Simulation summary

C17H13FO2 (P-1) | r²SCAN+rVV10 | C24 6.4 GPa | C25 3.5 GPa | C26 5.0 GPa | C34 3.1 GPa | C35 1.0 GPa | C36 -0.6 GPa
Ni₃Te₄ (Fd3̄m) | r2SCAN | zz component of the Te electric-field-gradient tensor in its principal axis system -2.51 ×10²¹ V/m² | η of the EFG at Te 0.00
C₂₂H₂₉BO₄ (P1) | r²SCAN+rVV10 shifted to the HSE06 gap | index of refraction at 34° to the b-axis for a wavelength of 589 nm 1.57 | refractive index (589 nm, nearly ⊥ bc plane) 1.74 | refractive index n for 589 nm light polarised at 54° to the c axis 1.87
CsRbCuBr₄ (P2₁) | r²SCAN+U+rVV10 | mean Cu spin moment together with the spin it induces in its surroundings 1 μ_B
Sr₃Y₃ScTe₈ (R3̄m) | r²SCAN+rVV10 | C11 79.7 GPa | C12 22.3 GPa | C13 32.0 GPa | C33 66.6 GPa | C44 36.7 GPa | C14 -15.4 GPa
C₄H₁₂Co₂N₂O₈P₂ (P1̄) | r²SCAN+U+rVV10 | crystal density 2.51 g cm⁻³
Ti2NiCu3 (Fddd) | r2SCAN | Im ε_inter at ħω = 3 eV 14 | Im ε_inter at ħω = 5 eV 9.6
LiBiCuO₃ (P1̄) | HSE06 | maximum absolute site-projected moment within Cu spheres 0.70 μ_B